- tetragonal GeRu₃Si₂ (space group #123): PET-MAD-S 1.6 (machine-learned potential) lowest ω_opt(Γ) (< 0 if imaginary) 88.84 cm^-1
- rhombohedral GeSi (space group #166), -1.5% biaxial strain in the (0001) plane: HSE06 calculated E_gap 0.8 eV; vs measured: Si0.5Ge0.5 (alloy, amorphous): optical gap = 1.45 eV (film, hydrogenated a-Si,Ge:H, about 50 at.% Ge, glow discharge, Tauc plot)
- trigonal Pb₂SSnTe₂ (space group #164): PET-OMat-S (machine-learned potential) bulk modulus K 42 GPa
- tetragonal AuHf₄Ir (space group #123): r²SCAN-L atomic volume 20 Å3/atom
- rhombohedral HfHgO₃ (space group #167): r²SCAN+rVV10 enthalpy of formation -2.4 eV atom⁻¹
- wurtzite-derived N₃PZn₂: PBEsol atomic volume 10 Å3/atom
- rhombohedral O₃PtZn (space group #161): PBEsol harmonic mean of the directional hole effective masses 1.845 mₑ, polycrystalline shear modulus in the Voigt-Reuss-Hill approximation 80.32 GPa, E_VRH 214.0 GPa, elastic constant C11 353.7 GPa, elastic constant C12 187.5 GPa, elastic constant C13 168.6 GPa
- orthorhombic AsB₂P (space group #26), +2.4% biaxial strain in the (001) plane: PET-OMat-S (machine-learned potential) E_strain 16.98 meV atom⁻¹, ⟨σ∥⟩ (tension positive) 8.403 GPa
- cubic Ag₃Ni (space group #221): HSE06 (remark: without LO-TO splitting) highest Γ-point phonon frequency 185 cm^-1
- tetragonal Ag₂RuSc₃ (space group #123): PBEsol atomic volume 18 Å3/atom
- rhombohedral Al₅As₃Sb₂ (space group #160): r2SCAN harmonic mean of the directional hole effective masses 0.250 mₑ
- tetragonal Mg₄S₅Zn (space group #119): PBEsol εs 7